compound & symmetry & case & method & remark & result \\
\hline
amorphous In-Ga-Zn oxide (In:Ga:Zn = 2:1:1) & - & O atom (bonded to 1 In, 2 Ga and 1 Zn; 2.80 Å from the defect) at an O vacancy (charge +2; the missing O was bonded to 2 In and 1 Ga; nearest metals In at 2.2 Å, Ga at 2.7 Å, Zn at 2.7 Å, In at 2.7 Å and Zn at 3.0 Å) & LAK on r2SCAN geometries & such values missed their lab check; a learned potential made the glass & ¹⁷O quadrupolar coupling constant C_Q 2.79 MHz \\
(Nb_MoV_Te) pair in suspended monolayer 2H-MoTe2 & - & - & HSE06 & the defect holds the carrier little better than the perfect sheet does; such values missed their lab check & charge-state transition level (-/2-) referenced to the VBM 1.78 eV; charge-state transition level (-/2-) under the CBM -0.21 eV; vacuum-referenced (-1/-2) charge transition level -3.44 eV \\
tetragonal (P42/nmc) HfO2 with Sr on 3.12% of the cation sites and compensating vacancies on 1.56% of the O sites & - & stress-free, one quasi-random Hf31SrO63 cell & r2SCAN & the same calculation in r2SCAN+rVV10 missed its lab check; the tetragonal cell is distorted, and is tetragonal only on average & relative energy (polar Pca2_1 phase = 0) 43.6 meV per formula unit \\
H-covered Si(001)-2×1 with unrebonded SB steps & - & reaction SiH3(g) + H* → SiH4(g) (abstraction by a radical) at a surface Si atom at a step's edge, 4.73 nm² cell & rev-vdW-DF2//r2SCAN+rVV10 & not checked against measurements; the surface has already gained unpaired spins & adsorption energy prior to reaction, negative for binding -0.50 eV \\
t-ZrO2 (100) slab in vacuum (P42/nmc, 8 cation layers) & - & Miller indices referred to a 3.6 × 3.6 × 5.2 Å cell, 1 H2O adsorbed per 37 Å² surface cell on each side & PBEsol on r2SCAN+rVV10 geometries & not checked against measurements & bulk energy of the parent phase with respect to monoclinic P21/c bulk 78.7 meV per cation \\
single In vacancy in a freestanding InSe monolayer & - & - & r2SCAN+rVV10+SOC & a lower state was found; such values missed their lab check & charge-state transition level (2+/+) referenced to the VBM -0.71 eV; charge-state transition level (2+/+) under the CBM 2.76 eV; vacuum-referenced (+2/+1) charge transition level -6.96 eV \\
Mo(110) (bare) against a-Si3N4 terminated by NH2 at 4.3 per nm² and NH at 4.3 per nm² & - & initial uptake of bis(cyclopentadienyl)dihydridomolybdenum after the inhibitor aniline (100 Pa; a full layer wherever it stays), P_prec = 10 Pa & transition-state theory on optB88-vdW//r2SCAN+rVV10 (no better than guessing on published processes) & r2SCAN+rVV10 missed its lab check on sticking probabilities; first steps on ideal surfaces, not a film's selectivity; one patch of a glass that a learned potential made; the slab has a lower form; this approach missed its lab check on selectivity; uptake on Mo(110) is rough & log10(R_Mo(110)/R_Si3N4) for uptake at 150 °C -2.6; log10(R_Mo(110)/R_Si3N4) for uptake at 250 °C -2.0; log10(R_Mo(110)/R_Si3N4) for uptake at 350 °C -1.6 \\
oxygen vacancy in amorphous In–Ga–O (In:Ga = 1:1) & - & structure 2, 180 atoms per cell, E_F = E_C, μ = ½E(O2) & HISS & a learned potential made the glass; not checked against measurements & E_f at the most stable site (q = 0) 3.03 eV \\
HfSiO4 & I41/amd & vacancy of Si, in its lowest form at each charge & DD-r2SCAN & a doubtful state; not checked against measurements & defect relaxation volume in charge state -4 at E_F = E_VBM 6.4 Å^3; trace of the relaxation volume tensor for q = -4, E_F at the CBM -9.1 Å^3; ∂E^f/∂ε_biax, (001) plane, tensile ε > 0, q = -4, E_F = VBM -1 meV/%; dE_f/dε for uniaxial stress ∥ [100] (ε > 0 in tension, q = -4, E_F = E_VBM, min. over orientations) -9 meV/%; upper limit over orientations of the formation energy vs. tensile strain slope, uniaxial stress along [100], charge -4, Fermi energy at the valence band edge 8 meV/% \\
Al_Hf + V_O complex at the (010)-plane 180° domain wall in Pca2₁ orthorhombic HfO2 & - & wall without tetragonal-mode reversal or polar-layer shift, moving with O kept inside its metal tetrahedron, one q = +1 complex per 53 Å² of wall, located at (0, 0, 0) and (-0.25, -0.25, 0.25) in the non-polar parent cell, 3-fold O site & HSE06 on r2SCAN+rVV10 geometries & not checked against measurements; the wall slides freely from some places; uncorrected for its images' field, which can attract the wall & maximum cumulative energy rise as the domain wall passes the defect, easier direction 1.313 eV; largest overall uphill energy for the domain wall to get past the defect, harder of the two directions 1.497 eV \\
β-Si3N4 & P63/m & Rh on Si's site, net spin 1 μB at charge -2 and 0 μB at charge -3, in a metastable form at charge -2 & DD-r2SCAN & one charge is never the lowest (negative U); the spin is unsure; a lower electronic state was found; one vibration describes it poorly; such values missed their lab check & S_HR in charge state -2, from the geometry of charge state -3 53; 1D effective phonon energy ħΩ, charge -2, -2/-3 CCD 33 meV; S_HR in charge state -3, from the geometry of charge state -2 27; 1D effective phonon energy ħΩ, charge -3, -2/-3 CCD 41 meV \\
polar o-ZrO2 with 6.25% of the cations replaced by Ce & - & (001) film with ε_xx = ε_yy = -2% in the film plane, one quasirandom Zr30Ce2O64 supercell, monodomain, index 1 for the long axis, index 3 for the polarization direction relative to fluorite & LDA & not checked against measurements & elastic modulus C11 443 GPa; elastic modulus C22 394 GPa; elastic modulus C33 408 GPa; elastic modulus C23 155 GPa; elastic modulus C13 156 GPa; elastic modulus C12 209 GPa \\
gas-phase ligand exchange Ir(Me-amd)(CO)2 + BH3 → IrH(CO)2 + BH2N(C(CH3)(NCH3))(CH3) & - & Me-amd: N,N'-dimethylacetamidinate & r2SCAN-D4//ωB97X-D3(BJ) & not checked against measurements & Δ_rH(298 K) 28.8 kJ mol⁻¹ \\
Hf & P63/mmc, hexagonal & N diffusing interstitially, fast-diffusion direction, little anisotropy, NH3/H2 atmosphere at 1 bar per gas, dilute-limit model excluding compound formation & PBEsol + harmonic transition-state theory on rescaled r2SCAN geometries and vibrations & the same calculation in r2SCAN missed its lab check on diffusivities; beyond the dilute limit, so only a formal value & log10 P (permeability in atoms/m/s, T = 100 °C) 29.9; log10 P (permeability in atoms/m/s, T = 400 °C) 27.2; log10 P (permeability in atoms/m/s, T = 800 °C) 26.2 \\
isolated neutral Be–I atom pair & - & most stable electronic state found within the spin-unrestricted approach & scalar-relativistic r2SCAN & - & ⟨S²⟩ value at R = 0.125 Å 0.75; ⟨S²⟩ value at R = 0.15 Å 0.75; ⟨S²⟩ value at R = 0.2 Å 0.75; ⟨S²⟩ value at R = 0.25 Å 0.75; ⟨S²⟩ value at R = 0.35 Å 0.75; ⟨S²⟩ value at R = 0.4 Å 0.75 \\
alpha-CaF2 & - & Ti in an interstitial position (Ti(i)) & DD-RSH-CAM & a lower state may be missing; the guest may have taken a host atom's site; less sure for a partly filled d or f shell; the host's gap may be too wide; this method missed its lab check & charge-state transition level (4+/3+) referenced to the VBM 5.08 eV; charge-state transition level (4+/3+) under the CBM 8.27 eV; charge-state transition level (3+/2+) referenced to the VBM 6.75 eV; charge-state transition level (3+/2+) under the CBM 6.60 eV \\
Zr at the Mo Σ3 (112) symmetric tilt GB with [1-10] tilt axis (bcc) & - & 1 solute atom per 0.73 nm² & r2SCAN & not checked against measurements & energy change on moving the solute from a substitutional site in bulk Mo to its most stable site on either fracture surface -1.02 eV \\
Ru(0001), with a quarter layer of O in hcp hollows (2×2) & - & C atom (bonded to H and 2 C) of intact adsorbed hexafluoroacetylacetone (enol), coverage 0.99 per nm² & PBEsol ΔSCF on r2SCAN+rVV10 geometries & not checked against measurements & core-level C 1s binding-energy shift (relative to C bonded to H and 2 C in gaseous Hhfac, after adding the adsorbate-free surface's work function) -2.30 eV \\
Ga1 Pd1 Sc1 & Pnma, orthorhombic & r2SCAN-optimized geometry with lattice parameters b < a < c & LAK + Boltzmann transport with a constant mean free path & the same calculation in r2SCAN missed its lab check; so anisotropic that a polycrystal's value can lie far from the mean & apparent carrier density 1/(e·abs(⟨R_H⟩)) at 295 K 6.80 ×10²² cm⁻³; Hall mobility per nm of mean free path at 295 K 0.695 cm² V⁻¹ s⁻¹ \\
low-density a-InGaZnO4 (ρ = 4.75 g/cm³) & - & metal with a share of the trapped electrons at interstitial H (charge -1; with two electrons trapped on metals) & LAK on r2SCAN geometries & such values missed their lab check, which had only other elements; a learned potential made the glass; some sites may ionize in a larger cell; some sites include a lasting rearrangement of the glass; most sites are probably less stable than at charge +1 & mean absolute nuclear quadrupole coupling constant C_Q of indium-115 across the 6 sites with 4 bonded oxygen neighbours 284 MHz; mean absolute nuclear quadrupole coupling constant C_Q of indium-115 across the 3 sites with 5 bonded oxygen neighbours 243 MHz \\
bixbyite-type Y2O3(111) fluorinated to 9.3 F atoms/nm² & - & surface Y atom (bonded to 4 O and 3 F; 1.3 Å below the surface's top heavy atom; one of 8 alike) & r2SCAN ΔSCF on r2SCAN+rVV10 geometries & its lab check passed, but had no case like this; one of several forms of this termination; less sure for a transition metal in a compound & yttrium 3d5/2 core-electron binding energy shift (ΔCEBE) from the same level in the substrate 1.19 eV; ΔBE_initial(Y 3d5/2) vs. substrate peak 1.05 eV; final-state contribution to the Y 3d5/2 core-level shift relative to the substrate peak 0.14 eV \\
N on C's site with added H near the interface of SiO2 on 4H-SiC(11-20) & - & distance 2.4 Å from interface 1 into 4H-SiC & r2SCAN & one site in one model; one charge is only metastable; the passivant doesn't stay bonded at the defect; the same calculation in HSE06 missed its lab check & defect level (+1/0) above E_V of 4H-SiC -0.22 eV \\
a-SiO2 with 4.1 F/nm² & - & ligand transfer F* + AlCl(CH3)2 → Cl* + AlF(CH3)2, which hands Cl to a top Si atom (originally bonded to 3 O and 1 F), periodic surface cell, 1.45 nm² in area & r2SCAN+rVV10 & not checked against measurements; one patch of a glass that a learned potential made & pre-reaction adsorption energy, negative for a bound state -0.80 eV; energy of reaction between the separated reactants and the separated products 0.36 eV \\
fluorinated β-Ga2O3(010) with 11.6×10¹⁴ F/cm² & - & reaction Ga(tfac)* + 2 F* → Ga vacancy + GaF2(tfac)(g) (tfac = trifluoroacetylacetonate) at a top Ga atom (originally bonded to 3 F and 2 O), periodic surface cell, 1.37 nm² in area & r2SCAN+rVV10 & not checked against measurements; a state may be metastable; the surface is metastable, as it has a lower form & desorption energy of the etching product 4.92 eV \\
aqueous conversion of [In(NH3)3(H2O)3]³⁺ (octahedral, singlet) to [In(NH3)3(H2O)2]³⁺ (trigonal bipyramidal, singlet) & - & water in the balanced reaction taken as liquid & ωB97M-V/SMD//B3LYP-D4 with no outer waters & not checked against measurements & standard Gibbs energy change at 25 °C 20.2 kJ mol⁻¹ \\
Fe adatom on a free-standing 1T-HfSe2 monolayer containing a single top-layer Se vacancy & - & - & RPBE on r2SCAN+rVV10 geometries & the same calculation in r2SCAN+rVV10 missed its lab check & depth of the deepest binding site below the free-atom energy (positive if bound) 3.25 eV; energy at the top of the pass-through barrier, relative to the atom far from the sheet -1.94 eV; energy relative to an adatom on the pristine sheet at its deepest site -0.26 eV; energy change from an adatom on the pristine sheet to the transition state for crossing the sheet 1.05 eV \\
tetragonal (P42/nmc) ZrO2 doped with Ta on 12.5% of the cation sites and charge-compensating vacancies on 3.12% of the cation sites & - & zero stress, one Zr27Ta4O64 special quasirandom structure (SQS) & r2SCAN+rVV10 & the tetragonal cell is distorted, and is tetragonal only on average & effective number of nearest neighbors of Ta 5.7; mean bond length around Ta 1.988 Å; effective number of nearest neighbors of Zr 6.6; mean bond length around Zr 2.149 Å; effective number of nearest neighbors of O 3.1; mean bond length around O 2.123 Å \\
Mo(NH2)(OH)* → MoO(NH2)* + H* on the Mo/N-terminated β-Mo2N(001) surface & - & - & harmonic transition-state theory on optB88-vdW//rev-vdW-DF2 & the same calculation in rev-vdW-DF2 missed its lab check on barriers & log10 of the reverse rate constant in s⁻¹ at 300 °C, per site at unit coverages -0.6 \\
the gas-phase reaction Zr(nPr)(OMe)3 → ZrH(OMe)3 + propene & - & - & transition-state theory on ωB97M-V//PBE0-D3(BJ) & not checked against measurements & log10[k∞(200 °C)/s⁻¹] -1.4; log10[k∞(300 °C)/s⁻¹] 1.1; log10[k∞(400 °C)/s⁻¹] 2.9 \\
amorphous In-Ga-Zn oxide (In:Ga:Zn = 1:3:6) & - & Ga atom (bonded to 4 O; 3.76 Å from the defect) at an O vacancy (charge +2; the missing O was bonded to 1 Ga and 3 Zn; nearest metals Zn at 2.1 Å, Zn at 2.4 Å, Ga at 2.5 Å, Ga at 2.9 Å and Zn at 3.2 Å) & r2SCAN & not checked against measurements; a learned potential made the glass; the structure isn't a minimum in HSE06; includes a lasting rearrangement of the glass; without the cell's charged background, about 0.2 eV higher per unit of positive charge; with the core hole its sign may differ & ΔE_B(Ga 1s, initial state) with respect to the pristine-film Ga average -0.34 eV; change in the atom's initial-state Ga 1s binding energy on introducing the defect -0.15 eV \\
amorphous 3:1:2 indium-gallium-zinc oxide & - & pristine & HSE06 on r2SCAN geometries & such values missed their lab check; a learned potential made the glass & mean size of the quadrupole coupling C_Q of ⁶⁷Zn (highest of 7 quenched samples) 24.6 MHz; scatter (1σ) of the mean size of the quadrupole coupling C_Q of ⁶⁷Zn (over 7 quenched samples) 1.9 MHz; mean size of the quadrupole coupling C_Q of ⁷¹Ga (mean over 7 quenched samples) 16.0 MHz; mean size of the quadrupole coupling C_Q of ⁷¹Ga (lowest of 7 quenched samples) 13.0 MHz; mean size of the quadrupole coupling C_Q of ⁷¹Ga (highest of 7 quenched samples) 18.4 MHz; scatter (1σ) of the mean size of the quadrupole coupling C_Q of ⁷¹Ga (over 7 quenched samples) 1.9 MHz \\
Cd1 Te1 & F-43m, cubic & γ-line for a rigid shift of 1/6[11-2] on the (111) plane, slip between the narrowly spaced planes (glide set), biaxial in-plane strain of −2% & r2SCAN & not checked against measurements & γ_us (normal relaxation only) 539 mJ/m²; fraction of the full slip at which the generalized stacking fault energy peaks, relaxed only along the normal 0.5; ideal shear strength (atoms relaxed only normal to the slip plane) 6.93 GPa; generalised stacking fault energy at complete slip, with relaxation restricted to the normal direction 9.2 mJ/m² \\